formula, space group, theory, remark, energy relative to the Pc structure [meV/atom]
NbO4V, #65, DFT-PBE, doubtful: it includes the strain energy of another functional's geometry, 20.66
M-type lutetium tantalate, -, DFT-PBEsol, -, -27.74